DFT results

r2SCAN gives a W substitutional on Sn in rutile SnO2 (P42/mnm, no. 136) (charge +2) (remark: such values missed their lab check, which had only other elements) an initial-state Sn 3d binding-energy shift from the perfect crystal (mean over 2 atoms 3.2 Å from the defect's centre) of 1.07 eV and an initial-state Sn 3d binding-energy shift from the perfect crystal (mean over 3 atoms 3.7 Å from the defect's centre) of 0.69 eV.

rev-vdW-DF2 gives CH3 adsorbed on the Mo(321) surface a shortest bond from adsorbate C to surface Mo of 2.23 Å and a longest C-H bond length within the adsorbate of 1.13 Å.

RPBE on rescaled rev-vdW-DF2 geometries gives Cu in place of one Sc atom 2.6 Å below the Al/Sc-terminated Al3Sc(111) surface (remark: the same calculation in rev-vdW-DF2 missed its lab check on pure metals) a substitution energy (Cu taken from solid Cu, Sc returned to solid Sc) of 1.90 eV and a segregation energy (from the like site 4.9 Å deep, negative if this site is favored) of -0.44 eV.

RPBE ΔSCF on r2SCAN+rVV10 geometries gives a Si atom (bonded to N and 3 C) of intact adsorbed SiMe3(NMe2) on bare Al(111) slab (coverage 0.91 per nm²) (remark: not checked against measurements; the hole is probably overscreened in this small cell) a core-level Si 2p3/2 binding-energy shift (relative to Si bonded to N and 3 C in gaseous SiMe3(NMe2), after adding the adsorbate-free surface's work function) of 0.05 eV.